Calculated properties

Mo(110) with one threefold-site O atom per two top-layer Mo atoms (2×1 periodicity), O atom (bonded to H and C; donating an H bond to O) of intact adsorbed EtCOOH, coverage 0.89 × 10¹⁴ cm⁻² by r2SCAN+rVV10 => oxygen–hydrogen bond length 1.04 Å, oxygen–carbon bond length 1.29 Å, donated H-bond length (H···O) 1.50 Å, z − z(top heavy atom of the adsorbate-free surface) 2.3 Å
3C-silicon carbide, nitrogen interstitial defect (N_i), global-minimum configuration found for each charge state by DFT (r2SCAN) (remark: the spin is unsure; not checked against measurements) => (0/+) thermodynamic transition level above the valence band edge 0.72 eV, d(E_T − E_V)/dp, +1/0 level 6 meV/GPa, rate of change with pressure of E_C − E_T for the (+1/0) level -9 meV/GPa
amorphous InGaZnO4 with 6.9 OH per nm², Cl atom (bonded to B, and to Zn of the surface) of intact adsorbed BCl3, coverage 0.86 per nm² by r2SCAN ΔSCF on r2SCAN+rVV10 geometries (remark: its lab check passed, but had no case like this; one small patch, and a learned potential made the glass; the surface is metastable, as it has a lower form; a bond of the surface opens) => BE(Cl 2p3/2) relative to E_vac of the surface prior to adsorption (single-line experimental calibration) 204.00 eV
rutile titanium dioxide (space group No. 136), tungsten at the titanium position (W_Ti), charge +1, spin 1/2, about D2h symmetry, nucleus: O with 3 Ti at 1.94 to 1.96 Å, 5.44 Å from the atom with the most spin, mean of 4 alike by r2SCAN on HSE06 geometries (remark: in a test radical the isotropic part was over 25% off the all-electron value) => ¹⁷O A_iso -1.95 MHz, ¹⁷O axial hyperfine parameter b with A∥ = a + 2b 0.15 MHz
amorphous Ga-Zn oxide (Ga:Zn = 1:2), O atom (bonded to 4 Zn; 3.34 Å from the defect) at an O vacancy (charge +2; the missing O was bonded to 1 Ga and 3 Zn; nearest metals Ga at 2.1 Å, Zn at 2.2 Å, Zn at 2.4 Å, Zn at 3.1 Å and Zn at 3.1 Å) by HSE06 on r2SCAN geometries (remark: such values missed their lab check; a learned potential made the glass) => ¹⁷O quadrupolar coupling constant C_Q 3.51 MHz
polar orthorhombic (Pca21) ZrO2 with Ce on 6.25% of the cation sites, (111) film at -3% biaxial strain, one quasi-random Zr30Ce2O64 cell by r2SCAN+rVV10 => cell volume normalized per cation site 33.27 Å³, mean anion polar displacement (fluorite reference) 0.289 Å, mean in-plane stress (tensile positive) -12.4 GPa
gas-phase electron-impact dissociative ionization e + InCl(NH2)2 → InCl(NH2)⁺ + NH2 + 2e by B2GP-PLYP-D3(BJ)//ωB97X-D3(BJ) (remark: not checked against measurements) => E_th (thermochemical, 0 K) 10.38 eV
loss of one H atom from adsorbed C2H4 to the Rh(111) surface, leaving CH2CH* and H*, at a carbon precoverage of 4.0 atoms per nm², periodic surface cell of 1.01 square nanometres by RPBE//rev-vdW-DF2 (remark: not checked against measurements) => ΔE_r (each adsorbed species calculated separately) 0.38 eV